Computed values

Formula  Functional  Remark  Result
one Si atom on suspended 1H-MoS2 monolayer with a closest-spaced top–bottom pair of S vacancies  transition-state theory on rev-vdW-DF2 on r2SCAN+rVV10 geometries  not checked against measurements; bonds of the sheet break open; only between two bound sites, not for getting free; assumes that the spin changes freely; rough, by a factor of ten or more; no tunnelling  log₁₀(k/s⁻¹) for through-sheet barrier crossing from the landing site at 25 °C -33.6; log₁₀(k/s⁻¹) for through-sheet barrier crossing from the landing site at 400 °C -7.7
one S atom on free-standing monolayer h-BN with a single B vacancy  transition-state theory on r2SCAN+rVV10  not checked against measurements; only between two bound sites, not for getting free; leaving the opening costs more; rough, by a factor of ten or more; no tunnelling  log₁₀(k/s⁻¹) for through-sheet barrier crossing from the landing site at 25 °C -32.4; log₁₀ of the TST pre-exponential factor in s⁻¹ for through-sheet crossing from the landing site, 25 °C 12.9; log₁₀(k/s⁻¹) for through-sheet barrier crossing from the landing site at 400 °C -7.2; log₁₀ of the TST pre-exponential factor in s⁻¹ for through-sheet crossing from the landing site, 400 °C 12.9
one Si atom on free-standing pristine monolayer h-BN  transition-state theory on rev-vdW-DF2 on r2SCAN+rVV10 geometries  not checked against measurements; bonds of the sheet break open; the atom probably desorbs more easily than it passes; assumes that the spin changes freely; rough, by a factor of ten or more; no tunnelling  log₁₀(k/s⁻¹) for through-sheet barrier crossing from the landing site at 25 °C -75.6; log₁₀(k/s⁻¹) for through-sheet barrier crossing from the landing site at 400 °C -27.2